Calculated properties

[rev-vdW-DF2] stack of two oppositely oriented HfS2 monolayers in the AbC CbA arrangement, +2% in-plane biaxial strain, sites labeled bottom to top, uppercase for anions and lowercase for cations (remark: not checked against measurements; sensitive to the choice of valence shells): energy relative to AbC AcB stacking = 60.47 meV per unit cell, interlayer spacing between the facing atomic planes = 3.515 Å
[optB86b-vdW] midpoint configuration between AbC AcB and AbC BaC in antiparallel-stacked bilayer ZrSe2, -4% in-plane biaxial strain, sites labeled bottom to top, uppercase for anions and lowercase for cations (remark: not checked against measurements; rough, as the gap is nearly or fully closed; sensitive to the choice of valence shells): energy relative to AbC AcB stacking = 11.98 meV per unit cell, interlayer spacing between the facing atomic planes = 3.135 Å